First-principles data

- reactant complex for gas-phase abstraction from RuCl4 by atomic hydrogen to give RuCl3 and HCl, spin multiplicity 2: ωB97M-V//ωB97X-D3(BJ) (remark: not checked against measurements; a ground state's spin is unsure; spin-contaminated) ΔH_298 with respect to the isolated reactants -115.7 kJ/mol
- reactant complex of the gas-phase abstraction Ni(EtCp)2 + H → Ni(cyclo[C(CH2CH2)CHCHCHCH])(EtCp) + H2, spin multiplicity 2: PW6B95-D3(BJ)//ωB97X-D3(BJ) (remark: not checked against measurements) ΔH_298 with respect to the isolated reactants -73.9 kJ/mol
- an intermediate of the gas-phase ligand exchange YCl3 + Al(CH3)3 → Y(CH3)Cl2 + Al(CH3)2Cl, singlet, with both the old and the new bonds: ωB97M-V//ωB97X-D3(BJ) (remark: not checked against measurements) ΔH_298 with respect to the isolated reactants -137.0 kJ/mol
- the reactant complex of the gas-phase reaction Si(CH3)3(OCH3) + SiH3OH → Si(CH3)3(OSiH3) + CH3OH, singlet; second reactant: a molecular model of a lone silanol, in its smallest model; surface modeled: silica: r2SCAN-D4//ωB97X-D3(BJ) (remark: not checked against measurements) ΔH_298 with respect to the isolated reactants -30.5 kJ/mol
- the reactant complex of the gas-phase reaction MoO2Br2 + Si(NH2)4 → MoO(OSi(NH2)3)(NH2)Br2, singlet; second reactant: a molecular model of an amino group; surface modeled: silicon nitride: PBE0-D3(BJ)//ωB97X-D3(BJ) (remark: not checked against measurements) ΔH_298 with respect to the isolated reactants -104.3 kJ/mol
- intermediate of the gas-phase protolysis Pt(MeCp)(CH3)3 + HI → Pt(MeCp)(CH3)2I + CH4, singlet PES, new H–C bond alongside the initial Pt–C bond, without any other reacting bonds: PW6B95-D3(BJ)//ωB97X-D3(BJ) (remark: not checked against measurements) ΔH_298 with respect to the isolated reactants 65.9 kJ/mol
- reactant complex of the gas-phase protolysis MoH2Cp2 + HCOOH → MoH2(HCOO)Cp + CpH, spin singlet: PBE0-D3(BJ)//ωB97X-D3(BJ) (remark: not checked against measurements) ΔH_298 with respect to the isolated reactants -40.8 kJ/mol
- initial complex of RuF5 with Zn(C2H5)2 on the gas-phase ligand-exchange pathway to Ru(C2H5)F4 + Zn(C2H5)F, spin multiplicity 4: r2SCAN-D4//ωB97X-D3(BJ) (remark: not checked against measurements; spin-contaminated) ΔH_298 with respect to the isolated reactants -173.5 kJ/mol